Simulation summary

crystal  space group  method  net moment [μB per atom]
tetragonal CoNi4Zn2Al3  P4/mmm  r2SCAN  0.00